Computed values

Within r2SCAN+rVV10, AlCl3 on non-crystalline SiO2 with 2.1 O–SiMe3 and 2.1 OH per nm² (adsorbed without dissociation, 0.69/nm²) (remark: distant slab atoms move, so it may depend on the cell's size; one small patch, and a learned potential made the glass; the surface is metastable, as it has a lower form) is found to have a surface deformation energy of 0.72 eV, an E(adsorbate in adsorbed geometry) − E(relaxed free adsorbate) of 0.57 eV, an interaction energy of the deformed adsorbate and surface of -3.05 eV, a change in nonlocal dispersion energy on adsorption of -0.49 eV, a change in vibrational zero-point energy (ZPE) due to adsorption of 0.04 eV and a highest harmonic vibrational frequency of the adsorbate of 560 1/cm. Within r2SCAN+rVV10, SiMe3(NHSiMe3) adsorbed on bare Si0.5Ge0.5(100), with buckled dimers (p(2×2)) (adsorbed without dissociation, 0.82/nm²) (remark: one random arrangement of the alloy) is found to have a surface deformation energy of 0.56 eV, an E(adsorbate in adsorbed geometry) − E(relaxed free adsorbate) of 0.83 eV, an interaction energy of the deformed adsorbate and surface of -2.42 eV and a change in nonlocal dispersion energy on adsorption of -0.62 eV. Within r2SCAN+rVV10, phenol adsorbed on bare anatase TiO2(101) (adsorbed without dissociation, 0.86/nm²) is found to have a surface deformation energy of 0.24 eV, an E(adsorbate in adsorbed geometry) − E(relaxed free adsorbate) of 0.03 eV, an interaction energy of the deformed adsorbate and surface of -1.44 eV and a change in nonlocal dispersion energy on adsorption of -0.41 eV. atomic fluorine adsorbed on the clean (110) facet of Cu (surface coverage 0.93 /nm²) was studied in r2SCAN+rVV10, where its surface deformation energy equals 0.08 eV, its interaction energy of the deformed adsorbate and surface equals -4.45 eV, its change in nonlocal dispersion energy on adsorption equals -0.06 eV, its change in vibrational zero-point energy (ZPE) due to adsorption equals 0.05 eV and its highest harmonic vibrational frequency of the adsorbate equals 440 1/cm. Hf(MeCp)2Me(OMe) adsorbed on Si(100)-(2×1), with one H on each dimer atom (coverage 0.42 per nm², intact) was studied in r2SCAN+rVV10, where its surface deformation energy equals 0.01 eV, its E(adsorbate in adsorbed geometry) − E(relaxed free adsorbate) equals 0.00 eV, its interaction energy of the deformed adsorbate and surface equals -0.64 eV and its change in nonlocal dispersion energy on adsorption equals -0.51 eV. Within r2SCAN+rVV10, SF4 on Ir(111) with one fcc-hollow O per four surface Ir atoms in a (2×2) arrangement (adsorbed without dissociation, 0.98/nm²) (remark: at best metastable, as a reacted form is lower in r2SCAN+rVV10) is found to have a surface deformation energy of 0.41 eV, an E(adsorbate in adsorbed geometry) − E(relaxed free adsorbate) of 0.08 eV, an interaction energy of the deformed adsorbate and surface of -1.31 eV, a change in nonlocal dispersion energy on adsorption of -0.42 eV, a change in vibrational zero-point energy (ZPE) due to adsorption of 0.05 eV and a highest harmonic vibrational frequency of the adsorbate of 810 1/cm. Within r2SCAN+rVV10, ZrCp(NMe2)3 adsorbed on hydroxylated bixbyite Y2O3(111), with 3.1 bridging OH per nm² (adsorbed without dissociation, 0.52/nm²) is found to have a surface deformation energy of 0.87 eV, an E(adsorbate in adsorbed geometry) − E(relaxed free adsorbate) of 1.77 eV, an interaction energy of the deformed adsorbate and surface of -4.58 eV and a change in nonlocal dispersion energy on adsorption of -0.98 eV. Within r2SCAN+rVV10, the O adatom on Co(0001) with 1 ML of fcc-site H (surface coverage 1.19 /nm²) (remark: at best metastable, as a reacted form is lower in r2SCAN+rVV10; a bond of the surface opens) is found to have a surface deformation energy of 0.96 eV, an interaction energy of the deformed adsorbate and surface of -4.97 eV, a change in nonlocal dispersion energy on adsorption of -0.13 eV, a change in vibrational zero-point energy (ZPE) due to adsorption of 0.08 eV and a highest harmonic vibrational frequency of the adsorbate of 546 1/cm. Sn(NMe2)4 adsorbed on fluorinated monoclinic HfO2(-111), with 18.3 F per nm² (adsorbed without dissociation, 0.76/nm²) was studied in r2SCAN+rVV10 (remark: the surface is metastable, as it has a lower form; a bond of the surface opens), where its surface deformation energy equals 2.57 eV, its E(adsorbate in adsorbed geometry) − E(relaxed free adsorbate) equals 0.79 eV, its interaction energy of the deformed adsorbate and surface equals -5.74 eV and its change in nonlocal dispersion energy on adsorption equals -0.48 eV. CH4 adsorbed on monolayer MoS2 (freestanding) (adsorbed without dissociation, 0.72/nm²) was studied in r2SCAN+rVV10, where its surface deformation energy equals 0.00 eV, its E(adsorbate in adsorbed geometry) − E(relaxed free adsorbate) equals 0.00 eV, its interaction energy of the deformed adsorbate and surface equals -0.12 eV, its change in nonlocal dispersion energy on adsorption equals -0.09 eV, its change in vibrational zero-point energy (ZPE) due to adsorption equals 0.02 eV and its highest harmonic vibrational frequency of the adsorbate equals 3145 1/cm. Within r2SCAN+rVV10, HfCp(NMe2)3 adsorbed on bare Ge(100), with buckled dimers (p(2×2)) (adsorbed without dissociation, 0.78/nm²) (remark: partly dissociated, with a bond stretched by over 18%) is found to have a surface deformation energy of 1.00 eV, an E(adsorbate in adsorbed geometry) − E(relaxed free adsorbate) of 2.92 eV, an interaction energy of the deformed adsorbate and surface of -5.84 eV and a change in nonlocal dispersion energy on adsorption of -0.93 eV. InMe3 adsorbed on bare wurtzite ZnO(10-10) (adsorbed without dissociation, 0.75/nm²) was studied in r2SCAN+rVV10 (remark: partly dissociated, with a bond stretched by over 18%; at best metastable, as a reacted form is lower in r2SCAN+rVV10), where its surface deformation energy equals 0.73 eV, its E(adsorbate in adsorbed geometry) − E(relaxed free adsorbate) equals 1.63 eV, its interaction energy of the deformed adsorbate and surface equals -4.27 eV and its change in nonlocal dispersion energy on adsorption equals -0.40 eV. EtCOOH adsorbed on W(110), with half a layer of O in threefold hollows (2×1) (adsorbed without dissociation, 0.88/nm²) was studied in r2SCAN+rVV10, where its surface deformation energy equals 0.14 eV, its E(adsorbate in adsorbed geometry) − E(relaxed free adsorbate) equals 0.35 eV, its interaction energy of the deformed adsorbate and surface equals -1.88 eV and its change in nonlocal dispersion energy on adsorption equals -0.44 eV. Within r2SCAN+rVV10, Hf(NMe2)4 adsorbed on bare GaN(10-10) (coverage 0.55 per nm², intact) is found to have a surface deformation energy of 0.84 eV, an E(adsorbate in adsorbed geometry) − E(relaxed free adsorbate) of 2.94 eV, an interaction energy of the deformed adsorbate and surface of -8.54 eV and a change in nonlocal dispersion energy on adsorption of -1.05 eV. ZrCl4 adsorbed on monolayer WS2 (freestanding) (adsorbed without dissociation, 0.72/nm²) was studied in r2SCAN+rVV10, where its surface deformation energy equals 0.00 eV, its E(adsorbate in adsorbed geometry) − E(relaxed free adsorbate) equals 0.01 eV, its interaction energy of the deformed adsorbate and surface equals -0.45 eV, its change in nonlocal dispersion energy on adsorption equals -0.34 eV, its change in vibrational zero-point energy (ZPE) due to adsorption equals 0.01 eV and its highest harmonic vibrational frequency of the adsorbate equals 421 1/cm. Within r2SCAN+rVV10, acetylacetone (enol) adsorbed on bare β-Mo2N(001) (adsorbed without dissociation, 0.69/nm²) (remark: the surface is metastable, as it has a lower form) is found to have a surface deformation energy of 0.73 eV, an E(adsorbate in adsorbed geometry) − E(relaxed free adsorbate) of 2.83 eV, an interaction energy of the deformed adsorbate and surface of -6.56 eV and a change in nonlocal dispersion energy on adsorption of -0.71 eV. Within r2SCAN+rVV10, atomic O adsorbed on hydroxylated monoclinic ZrO2(-111), with 4.5 bridging OH per nm² (surface coverage 0.75 /nm²) (remark: a bond of the surface opens) is found to have a surface deformation energy of 1.57 eV, an interaction energy of the deformed adsorbate and surface of -4.23 eV, a change in nonlocal dispersion energy on adsorption of -0.13 eV, a change in vibrational zero-point energy (ZPE) due to adsorption of 0.10 eV and a highest harmonic vibrational frequency of the adsorbate of 899 1/cm. TiN(111) with 1 ML NH on the next N sites and adsorbed Mo(C6H6)2 (adsorbed without dissociation, 1.08/nm²) was studied in r2SCAN+rVV10 (remark: an idealized termination), where its surface deformation energy equals 0.04 eV, its E(adsorbate in adsorbed geometry) − E(relaxed free adsorbate) equals 0.00 eV, its interaction energy of the deformed adsorbate and surface equals -0.67 eV and its change in nonlocal dispersion energy on adsorption equals -0.53 eV. Within r2SCAN+rVV10, the HF–graphene adsorption complex (freestanding sheet) (adsorbed without dissociation, 0.77/nm²) is found to have a surface deformation energy of 0.00 eV, an E(adsorbate in adsorbed geometry) − E(relaxed free adsorbate) of 0.01 eV, an interaction energy of the deformed adsorbate and surface of -0.16 eV, a change in nonlocal dispersion energy on adsorption of -0.05 eV, a change in vibrational zero-point energy (ZPE) due to adsorption of 0.03 eV and a highest harmonic vibrational frequency of the adsorbate of 3930 1/cm. ZnMe2 adsorbed on β-Si3N4(0001) with 6.0 NH2 and 6.0 NH per nm² (adsorbed without dissociation, 0.67/nm²) was studied in r2SCAN+rVV10, where its surface deformation energy equals 0.25 eV, its E(adsorbate in adsorbed geometry) − E(relaxed free adsorbate) equals 0.31 eV, its interaction energy of the deformed adsorbate and surface equals -1.18 eV and its change in nonlocal dispersion energy on adsorption equals -0.26 eV. Within r2SCAN+rVV10, In(acac)3 adsorbed on fluorinated bixbyite In2O3(111), with 10.1 F per nm² (adsorbed without dissociation, 0.56/nm²) (remark: partly dissociated, with a bond stretched by over 18%; one of several forms of this termination) is found to have a surface deformation energy of 1.32 eV, an E(adsorbate in adsorbed geometry) − E(relaxed free adsorbate) of 2.89 eV, an interaction energy of the deformed adsorbate and surface of -6.75 eV and a change in nonlocal dispersion energy on adsorption of -1.19 eV. Within r2SCAN+rVV10, HCl adsorbed on bare NiAl(110) (coverage 1.08 per nm², intact) is found to have a surface deformation energy of 0.00 eV, an E(adsorbate in adsorbed geometry) − E(relaxed free adsorbate) of 0.01 eV, an interaction energy of the deformed adsorbate and surface of -0.25 eV, a change in nonlocal dispersion energy on adsorption of -0.10 eV, a change in vibrational zero-point energy (ZPE) due to adsorption of 0.00 eV and a highest harmonic vibrational frequency of the adsorbate of 2538 1/cm. 1,2,4-triazole adsorbed on bare Mo(110) (adsorbed without dissociation, 0.89/nm²) was studied in r2SCAN+rVV10, where its surface deformation energy equals 0.24 eV, its E(adsorbate in adsorbed geometry) − E(relaxed free adsorbate) equals 2.26 eV, its interaction energy of the deformed adsorbate and surface equals -4.89 eV and its change in nonlocal dispersion energy on adsorption equals -0.51 eV. Ta(NtBu)(NEt2)3 adsorbed on bare α-Al2O3(0001) (coverage 0.73 per nm², intact) was studied in r2SCAN+rVV10 (remark: partly dissociated, with a bond stretched by over 18%), where its surface deformation energy equals 1.65 eV, its E(adsorbate in adsorbed geometry) − E(relaxed free adsorbate) equals 4.15 eV, its interaction energy of the deformed adsorbate and surface equals -9.69 eV and its change in nonlocal dispersion energy on adsorption equals -1.41 eV. Ti(OiPr)4 adsorbed on bare β-Ga2O3(010) (adsorbed without dissociation, 0.49/nm²) was studied in r2SCAN+rVV10 (remark: the surface is metastable, as it has a lower form), where its surface deformation energy equals 2.22 eV, its E(adsorbate in adsorbed geometry) − E(relaxed free adsorbate) equals 3.74 eV, its interaction energy of the deformed adsorbate and surface equals -10.88 eV and its change in nonlocal dispersion energy on adsorption equals -1.18 eV. Within r2SCAN+rVV10, hexafluoroacetylacetone (enol) adsorbed on bare NiSi(010), in the setting Pnma, whose b is the shortest axis (coverage 0.89 per nm², intact) (remark: the thin slab distorts; the surface is metastable, as it has a lower form) is found to have a surface deformation energy of 0.48 eV, an E(adsorbate in adsorbed geometry) − E(relaxed free adsorbate) of 3.66 eV, an interaction energy of the deformed adsorbate and surface of -7.22 eV and a change in nonlocal dispersion energy on adsorption of -0.72 eV. NbCl5 on the bare rhodium (111) surface (adsorbed without dissociation, 1.01/nm²) was studied in r2SCAN+rVV10 (remark: at best metastable, as a reacted form is lower in r2SCAN+rVV10), where its surface deformation energy equals 0.36 eV, its E(adsorbate in adsorbed geometry) − E(relaxed free adsorbate) equals 2.73 eV, its interaction energy of the deformed adsorbate and surface equals -7.10 eV, its change in nonlocal dispersion energy on adsorption equals -0.96 eV, its change in vibrational zero-point energy (ZPE) due to adsorption equals 0.01 eV and its highest harmonic vibrational frequency of the adsorbate equals 355 1/cm. Within r2SCAN+rVV10, aniline adsorbed on bare Cu2O(111) (adsorbed without dissociation, 0.81/nm²) is found to have a surface deformation energy of 0.40 eV, an E(adsorbate in adsorbed geometry) − E(relaxed free adsorbate) of 0.07 eV, an interaction energy of the deformed adsorbate and surface of -2.28 eV and a change in nonlocal dispersion energy on adsorption of -0.47 eV.